When Mg on Si's site next to interstitial K in alpha-quartz SiO2 [P3221] (charge 0, spin 1/2, about C1 symmetry, nucleus: Mg with 4 O at 1.82 to 2.03 Å, part of the defect, 1.88 Å from the atom with the most spin) is calculated with HSE06 hybrid DFT (remark: HSE06, which gave the structure, may spread the hole too far), the ²⁵Mg nuclear quadrupole coupling constant is 21.3 MHz, the asymmetry parameter η is 0.45, the N↑ − N↓ in the atom's Voronoi cell is -0.007 electrons, the s contribution to the site's PAW-sphere spin magnetisation is -0.002 electrons, the integrated p spin density inside the atomic PAW sphere is -0.002 electrons and the atomic d spin population ρ_d (PAW sphere) is -0.001 electrons.

When the Sn-O pair (Sn_Ga–O_i) in monoclinic gallium oxide (charge 0, spin 1/2, on the Ga site with 6 O at a mean 2.00 Å, about C1 symmetry, nucleus: Ga with 5 O at 1.83 to 2.22 Å, 2.22 Å from the atom with the most spin) is calculated with HSE06 hybrid DFT (remark: this charge is never the stable one; the isotropic part lacks core polarization), the gallium-69 hyperfine parameter along the principal axis of weakest coupling is -64.1 MHz, the intermediate-magnitude principal value of the ⁶⁹Ga hyperfine tensor is -65.9 MHz and the ⁶⁹Ga A-tensor eigenvalue of largest magnitude is -70.0 MHz.